{"compound": "Y3CrO6", "space_group": "R-3", "method": "r2SCAN+U", "energy above the convex hull [meV atom⁻¹]": 30, "ρ [g/cm3]": 5.12}
{"compound": "Al4CuY5", "space_group": "P4/mmm, No. 123", "method": "r²SCAN", "stiffness matrix element C11 [GPa]": 90.7, "stiffness matrix element C12 [GPa]": 48.4, "stiffness matrix element C13 [GPa]": 62.0, "stiffness matrix element C33 [GPa]": 78.1, "stiffness matrix element C44 [GPa]": 60.3, "stiffness matrix element C66 [GPa]": 61.7}
{"compound": "BaCuF5", "space_group": "Imma, No. 74", "method": "r²SCAN", "formation energy from the elements [eV/atom]": -2.77}
{"compound": "La3Ga4Al4", "space_group": "Immm", "method": "r²SCAN", "atomic volume [Å3/atom]": 22.4}
{"compound": "AuNNb2V", "space_group": "P4/mmm, No. 123", "method": "r²SCAN", "reflectance at a wavelength of 450 nm [%]": 59, "reflectance at a wavelength of 550 nm [%]": 54, "reflectance at a wavelength of 633 nm [%]": 52, "reflectance at a wavelength of 650 nm [%]": 52}
{"compound": "Ir2Mg6Pt", "space_group": "P-3m1, No. 164", "method": "r²SCAN", "interband contribution to ε_2 at 3 eV": 13, "interband contribution to ε_2 at 5 eV": 4.7}
{"compound": "Ta6Mo5Cr", "space_group": "Immm", "method": "r²SCAN", "unsigned on-site spin magnetic moment (Cr, w/ SOC) [μ_B]": 2.42}
{"compound": "Cl2O2Pb4S", "space_group": "C2/m, No. 12", "method": "r2SCAN+rVV10", "atomic volume [Å3/atom]": 24.0}
{"compound": "O12P3Ti2Zn", "space_group": "R-3c, No. 167", "method": "r2SCAN+U", "stiffness matrix element C11 [GPa]": 253, "stiffness matrix element C12 [GPa]": 118, "stiffness matrix element C13 [GPa]": 94.3, "stiffness matrix element C33 [GPa]": 199, "stiffness matrix element C44 [GPa]": 47.3, "stiffness matrix element C14 [GPa]": -4.8}
{"compound": "olivine-type CaGaO4Y", "method": "r²SCAN", "pressure derivative of the band gap [meV/GPa]": 31.0, "calculated band-gap deformation potential dE_g/d ln V [eV]": -3.98, "calculated direct band gap deformation potential ∂E_g,dir/∂ln V [eV]": -4.04, "K [GPa]": 128}
{"compound": "C24H28LiN8PrS4", "space_group": "I-4, No. 82", "method": "r2SCAN+rVV10", "remark": "4f levels left out", "pressure derivative of the band gap [meV/GPa]": -64.6, "calculated band-gap deformation potential dE_g/d ln V [eV]": 1.06, "calculated direct band gap deformation potential ∂E_g,dir/∂ln V [eV]": 1.06, "K [GPa]": 16.4}
{"compound": "V2IrPd", "space_group": "P4/mmm", "method": "r²SCAN", "formation energy from the elements [eV/atom]": -0.41}